{"compound": "monoclinic Y₂B₅", "space_group": "C2/c, no. 15", "method": "DFT (r2SCAN)", "yttrium 4d density of states at the Fermi energy per eV per yttrium atom": 0.40, "boron 2p density of states at the Fermi energy per eV per boron atom": 0.079}
{"compound": "hexagonal CaAg₆Al₄", "space_group": "P6̄m2, no. 187", "method": "DFT (r2SCAN)", "calcium 3d density of states at the Fermi energy per eV per calcium atom": 0.55, "silver 4d density of states at the Fermi energy per eV per silver atom": 0.066, "aluminum 3p density of states at the Fermi energy per eV per aluminum atom": 0.50}
{"compound": "orthorhombic TaNbW₂S₈", "space_group": "Pmm2, no. 25", "method": "r²SCAN+rVV10", "tantalum 5d density of states at the Fermi energy per eV per tantalum atom": 0.83, "niobium 4d density of states at the Fermi energy per eV per niobium atom": 0.94, "tungsten 5d density of states at the Fermi energy per eV per tungsten atom": 0.74, "sulfur 3p density of states at the Fermi energy per eV per sulfur atom": 0.12}
{"compound": "Hf5MoRu4", "space_group": "P4/mmm", "method": "DFT (r2SCAN)", "hafnium 5d density of states at the Fermi energy per eV per hafnium atom": 0.25, "molybdenum 4d density of states at the Fermi energy per eV per molybdenum atom": 1.40, "ruthenium 4d density of states at the Fermi energy per eV per ruthenium atom": 0.20}
{"compound": "orthorhombic Y₂Pd₃", "space_group": "Immm, no. 71", "method": "DFT (r2SCAN)", "yttrium 4d density of states at the Fermi energy per eV per yttrium atom": 0.71, "palladium 4d density of states at the Fermi energy per eV per palladium atom": 0.15}
{"compound": "trigonal PdRhTeO₆", "space_group": "P3̄1c, no. 163", "method": "DFT (r2SCAN)", "palladium 4d density of states at the Fermi energy per eV per palladium atom": 0.22, "rhodium 4d density of states at the Fermi energy per eV per rhodium atom": 0.44, "tellurium 5s density of states at the Fermi energy per eV per tellurium atom": 0.005, "tellurium 5p density of states at the Fermi energy per eV per tellurium atom": 0.015, "oxygen 2p density of states at the Fermi energy per eV per oxygen atom": 0.086}
{"compound": "rhombohedral LaNiRu₂Ga₄", "space_group": "R3̄m, no. 166", "method": "DFT (r2SCAN)", "lanthanum 5d density of states at the Fermi energy per eV per lanthanum atom": 0.79, "lanthanum 4f density of states at the Fermi energy per eV per lanthanum atom": 0.11, "nickel 3d density of states at the Fermi energy per eV per nickel atom": 0.47, "ruthenium 4d density of states at the Fermi energy per eV per ruthenium atom": 0.87, "gallium 4s density of states at the Fermi energy per eV per gallium atom": 0.024, "gallium 4p density of states at the Fermi energy per eV per gallium atom": 0.26}
{"compound": "cubic HfIrPdIn", "space_group": "F4̄3m, no. 216", "method": "DFT (r2SCAN)", "hafnium 5d density of states at the Fermi energy per eV per hafnium atom": 0.55, "iridium 5d density of states at the Fermi energy per eV per iridium atom": 0.66, "palladium 4d density of states at the Fermi energy per eV per palladium atom": 0.34, "indium 5s density of states at the Fermi energy per eV per indium atom": 0.044, "indium 5p density of states at the Fermi energy per eV per indium atom": 0.45}
{"compound": "hexagonal Ir₅B₄", "space_group": "P6₃/mmc, no. 194", "method": "DFT (r2SCAN)", "iridium 5d density of states at the Fermi energy per eV per iridium atom": 0.44, "boron 2p density of states at the Fermi energy per eV per boron atom": 0.099}
{"compound": "Hf2RhPt", "space_group": "Pmc21", "method": "DFT (r2SCAN)", "hafnium 5d density of states at the Fermi energy per eV per hafnium atom": 0.98, "rhodium 4d density of states at the Fermi energy per eV per rhodium atom": 0.26, "platinum 5d density of states at the Fermi energy per eV per platinum atom": 0.15}
{"compound": "monoclinic Hf₂ZnSi", "space_group": "P2₁/m, no. 11", "method": "DFT (r2SCAN)", "hafnium 5d density of states at the Fermi energy per eV per hafnium atom": 0.86, "zinc 3d density of states at the Fermi energy per eV per zinc atom": 0.028, "silicon 3p density of states at the Fermi energy per eV per silicon atom": 0.085}
{"compound": "orthorhombic La₃Mg₂Zn₉", "space_group": "Immm, no. 71", "method": "DFT (r2SCAN)", "lanthanum 5d density of states at the Fermi energy per eV per lanthanum atom": 1.37, "lanthanum 4f density of states at the Fermi energy per eV per lanthanum atom": 0.12, "zinc 3d density of states at the Fermi energy per eV per zinc atom": 0.010}